crystal & space group & case & theory & mean bond length at the Cd site for 12-fold coordination [Å] \\
\hline
Fe₂CuCo₂NiCdGa & Pmm2 & m/n superlattice, m = 1, n = 1 & PBEsol & 2.633 \\